Computed values

crystal, symmetry, system, method, remark, shortest F-Ru interatomic distance [angstrom], shortest F-O interatomic distance [angstrom], distance from F to the nearest ideal O lattice site (vacant) [angstrom], distance from F to the nearest Ru vacancy [angstrom]
tetragonal ruthenium dioxide, P4_2/mnm, "bound F–vacancy pair, with the vacancy on the Ru site,, F surrounded by 2 Ru and 2 O, with matrix O pushed off the regular sites", r²SCAN, "run without spin, though r2SCAN would give the crystal moments", 2.05, 2.50, 0.03, 1.9